Simulation summary

TeI4 in I41/amd was studied in vdW-DF-cx, where its average volume per atom equals 41 Å3/atom. Within r2SCAN+U with independent particles and HSE06's gap, where absorption reaches 1 per μm, barium hexaferrite (BaFe12O19) (at the r2SCAN+U geometry) (remark: by direct transitions alone, 0.49 eV above the indirect gap) is found to have a computed optical (excitonic) gap of 3.17 eV.